Calculated properties

Compound, Space group, System, Method, Remark, Result
pristine InP (110) facet, -, "S atom (in F3S, which has no bond to the surface; bonded to 3 F) of reacted SF6 (split into F3S (with no bond to the surface), 2 × F (on In) and F (on P)), coverage 0.68 × 10¹⁴ cm⁻²", PBEsol ΔSCF on r2SCAN+rVV10 geometries, "not checked against measurements; other products may be lower; less sure, as electrons probably drifted into a level that the hole pulls down; a charge-transfer final state, so the main line may lie higher", core-level S 2p3/2 binding-energy shift (relative to S bonded to 6 F in gaseous SF6) -5.47 eV
bare bixbyite Y2O3(111), -, "Cl atom (bonded to 3 Y of the surface) of reacted SiMe3Cl (split into C3H9Si (on O and Y) and Cl (on Y)), coverage 0.52 per nm²", HSE06 ΔSCF on r2SCAN+rVV10 geometries, "its lab check passed, but had no case like this; other products may be lower", "core-level Cl 2p3/2 binding energy (from the vacuum level of the adsorbate-free surface, calibrated to one measured line) 203.19 eV"
the gas-phase dissociative ionization e⁻ + Hf(GeH3)(NMe2)3 → Hf(NMe2)3 + GeH3⁺ + 2 e⁻, -, -, B2GP-PLYP-D3(BJ)//ωB97X-D3(BJ), not checked against measurements, thermochemical threshold energy at 0 K 11.21 eV
Ti6 cluster adsorbed on monolayer MoTe2, -, unreacted with the surface, HSE06+D3(BJ)//r2SCAN+rVV10, the same calculation in r2SCAN+rVV10 missed its lab check; the program warned about an electronic state; the flat form isn't level, energy of the heaped or upright form less the flat-lying form -1.31 eV
iron-doped 2H-WS2 (P63/mmc) at a doping level of 7.7×10²⁰ atoms/cm³ (4.17% W-site substitution), -, "bulk layered crystal, neutral dopants (q = 0) in a periodic array, cell vectors fixed at the undoped r2SCAN+rVV10 lattice, site symmetry -6m2, no spin-orbit interaction", LAK on r2SCAN+rVV10 geometries, "not checked against measurements; another form is close in energy, and other methods may prefer it", shift of the conduction band edge on doping (aligned at the host's cores) 0.053 eV; spectral weight kept by the conduction band edge 85 %; share of the conduction band edge on Fe 8.5 %; spin splitting of the conduction band edge (minority minus majority) -0.109 eV
one additional N atom incorporated in an amorphous Mo2C matrix, -, "single-cell result, most stable binding site, local environment Mo 1.98, 2.00, 2.10, 2.11, 2.20 Å", r2SCAN meta-GGA, a learned potential made the glass, Bader charge of N -1.41 e; rough partial volume of N 4.9 Å³; largest displacement of a host atom (one of Mo) 0.40 Å
a-In–Ga–Zn–O with cation ratio In:Ga:Zn = 1:1:2, -, "O atom (neighbours Ga at 1.91 Å (which has 4 O), Ga at 1.94 Å (4 O), Zn at 1.95 Å (4 O)), sample 6, generated by quenching, no defect introduced, smeared by 1 eV, energy axis anchored to the peak position measured for ZnO", r2SCAN with a full core hole, such values missed their lab check; a learned potential made the glass, onset of the O K-edge absorption (where the cross-section reaches 0.25 Mb) 532.48 eV; centroid of the O K-edge absorption (over 528 to 548 eV) 538.47 eV; peak energy of the O K-edge absorption (1st of 4 peaks) 534.4 eV; peak energy of the O K-edge absorption (2nd of 4 peaks) 536.7 eV; peak energy of the O K-edge absorption (3rd of 4 peaks) 538.6 eV; peak energy of the O K-edge absorption (4th of 4 peaks) 542.2 eV
monoclinic hafnium oxide, P2_1/c, "titanium–yttrium complex (Ti_Hf–Y_Hf), charge 0, spin 1/2, about C1 symmetry, nucleus: Ti with 6 O at 1.84 to 2.15 Å, part of the defect, 2.79 Å from the atom with the most spin", r2SCAN on HSE06 geometries, "a lower, rearranged state exists", net spin on the atom (in its Voronoi cell) -0.020 electrons
O vacancy near the interface of a SiO2 layer on the polar faces of Al0.25Ga0.75N, -, "3.0 Å into the amorphous SiO2 from interface 1, the metal face, (0001), of Al0.25Ga0.75N against SiO2, total charge +1, reaction: Si-H-Si → Si-Si + H on a nearby anion", r2SCAN meta-GGA, one path at one site in one model; not checked against measurements, forward barrier 1.90 eV; reverse barrier 1.46 eV; reaction energy (final less initial state) 0.44 eV
diamond cubic Si, Fd-3m, "Sn on Si's site next to interstitial Ni, charge +1, spin 1/2, about Cs symmetry, nucleus: Si with 3 Si at 2.34 to 2.36 Å, 1 Ni at 2.38 Å and 1 Sn at 2.66 Å, 2.38 Å from the atom with the most spin, mean of 2 alike", DD-PBE0 on HSE06 geometries, sensitive to the k-mesh, net spin on the atom (in its Voronoi cell) 0.034 electrons
4H-silicon carbide, -, "magnesium–silicon complex (Mg_Si–Si_C), 4H polytype, charge -1, spin 1/2, on the quasi-cubic site of C and the quasi-cubic site of Si, about C3v symmetry, nucleus: C with 4 Si at 1.87 to 1.90 Å, 3.26 Å from the atom with the most spin, mean of 3 alike", HSE06 hybrid DFT, -, isotropic ¹³C hyperfine coupling a 14.5 MHz; axial ¹³C hyperfine coupling b (A∥ = a + 2b) 2.69 MHz; net spin on the atom (in its Voronoi cell) 0.027 electrons; net s spin on the atom (in its PAW sphere) 0.002 electrons; net p spin on the atom (in its PAW sphere) 0.014 electrons
amorphous Ga-Zn oxide (Ga:Zn = 2:1), -, "O atom (bonded to 2 Ga and 1 Zn; 3.23 Å from the defect) at interstitial H (charge +1; as a hydroxyl; nearest metals Zn at 2.4 Å, Ga at 2.5 Å, Ga at 2.8 Å, Ga at 2.8 Å and Ga at 2.9 Å)", HSE06 on r2SCAN geometries, such values missed their lab check; a learned potential made the glass; includes a lasting rearrangement of the glass, quadrupole coupling C_Q of ¹⁷O 5.20 MHz
cubic tantalum, Im-3m, "Mg randomly substituted for Ta, concentration of 12.0 per 100 host sites", GGA-PBEsol, -, density 15.2 g/cm³; volume change from the perfect crystal with as many sites (uncertain by 0.5 points or more) 1.1 %
gas-phase silylation Rh(Me-amd)(CO)2 + Si2H6 → Rh(SiH3)(CO)2 + SiH3N(C(CH3)(NCH3))(CH3), -, "Me-amd: N,N'-dimethylacetamidinate", ωB97M-V//ωB97X-D3(BJ), not checked against measurements, "transition-state enthalpy at 298 K (relative to the separated reactants, singlet path, step 1 of 2) 40.5 kJ/mol"
beta-gallium oxide, -, "aluminum–zinc complex (Al_Ga–Zn_Ga), charge state -1, at the Ga site coordinated by 6 O at 1.94–2.07 Å", r2SCAN meta-GGA, -, Bader charge of Ga (one atom 2.7 Å from the defect's centre) 2.00 e; Bader charge of O (one atom 3.2 Å from the defect's centre) -1.39 e; Bader charge of O (one atom 3.3 Å from the defect's centre) -1.38 e; Bader charge of O (one atom 3.4 Å from the defect's centre) -1.30 e; Bader charge of O (one atom 3.5 Å from the defect's centre) -1.30 e; Bader charge of Ga (one atom 4.1 Å from the defect's centre) 2.00 e
H_i at the C54-TiSi2(001)/TiN(111) CSL interface (N-terminated TiN), -, "area per solute 1.38 nm², commensurate at 7:19 surface cells, twist angle of 4.2°, in-plane strains of -3.1% and -3.6% in TiN, lattice axes labelled a < b < c", r2SCAN meta-GGA, "not checked against measurements; an idealized interface, with no sites tried inside the TiN; the fracture surfaces are metastable; the host has moments that may be an artifact; the conductor would break within itself first", free-surface segregation energy from an interstitial site in bulk TiSi2 (negative if bound) (solute on the TiSi2 fracture surface) -1.71 eV
amorphous InZnO_x (In/Zn = 2/1), -, "Zn atom (bonded to 5 O at 1.90 to 2.21 Å), undefected host, quenched structure no. 6", HSE06 on r2SCAN geometries, such values missed their lab check; a learned potential made the glass, quadrupole coupling C_Q of ⁶⁷Zn 13.7 MHz
amorphous GaZnO_x (Ga/Zn = 5/1), -, "Ga atom (bonded to 4 O; 3.28 Å from the defect) at interstitial H (charge -1; as H on metal; nearest metals Ga at 1.6 Å, Ga at 1.6 Å, Ga at 2.9 Å, Ga at 3.0 Å and Ga at 3.3 Å)", r2SCAN meta-GGA, "not checked against measurements; a learned potential made the glass; usually not the lowest form at this charge; without the cell's charged background, about 0.2 eV higher per unit of positive charge; with the core hole its sign may differ", initial-state Ga 1s binding-energy shift (relative to its element's mean in the defect-free film) 0.03 eV; initial-state Ga 1s binding-energy shift (relative to the same atom without the defect) -0.12 eV
amorphous InGaO_x (In/Ga = 2/1), -, "O atom (bonded to 4 In; 3.80 Å from the defect) at an O vacancy (charge 0; the missing O was bonded to 2 In and 1 Ga; nearest metals Ga at 1.6 Å, In at 1.9 Å, In at 2.6 Å, Ga at 3.1 Å and In at 3.6 Å)", HSE06 on r2SCAN geometries, such values missed their lab check; a learned potential made the glass, quadrupole coupling C_Q of ¹⁷O 4.07 MHz
clean CaO(100) slab, -, "ligand transfer O* + Hhfac → O-H* + hfac*, which hands hfac to a top Ca atom (originally bonded to 5 O), 1.37 nm² supercell", RPBE//r2SCAN+rVV10, not checked against measurements, reaction energy (from the separated reactants to the product) -1.40 eV
gaseous GaH2(hmds), -, name: (bis(trimethylsilyl)amido)dihydridogallium, G0W0@ωB97X-D3(BJ)//ωB97X-D3(BJ), not checked against measurements, "binding energy of occupied level 8 (counted from the highest, with levels of like energy grouped) 13.4 eV; binding energy of occupied level 9 (counted from the highest, with levels of like energy grouped) 13.7 eV; binding energy of occupied level 10 (counted from the highest, with levels of like energy grouped) 14.2 eV; binding energy of occupied level 11 (counted from the highest, with levels of like energy grouped) 14.5 eV; binding energy of occupied level 12 (counted from the highest, with levels of like energy grouped) 14.9 eV; binding energy of occupied level 13 (counted from the highest, with levels of like energy grouped) 15.8 eV"
gas-phase dissociative electron attachment e⁻ + SnCl3(NHMe) → SnCl3⁻ + NHMe, -, -, CCSD(T)//ωB97X-D3(BJ), not checked against measurements, thermochemical threshold energy at 0 K -1.27 eV
gas-phase reaction of RhCl(PF3)2 with (CH3)2NNH2 to form Rh(CH3N(CH3)NH)(PF3)2 by proton transfer and HCl elimination, -, -, ωB97X-D3(BJ), -, Rh-N distance (new bond in the first product) 2.02 Å; Rh-N Mayer bond order (new bond in the first product) 1.23; Hirshfeld charge on the Rh in the first product 0.05 e; H-Cl distance (new bond in the second product) 1.28 Å; H-Cl Mayer bond order (new bond in the second product) 0.99
splitting of Mo(PF3)4* into Mo(PF3)3* and PF3* on the Mo5Si3(110) surface with silicon as the outermost layer, -, -, r2SCAN+rVV10//rev-vdW-DF2, this method puts whole depositions too far uphill, reaction energy (each species adsorbed separately) -1.08 eV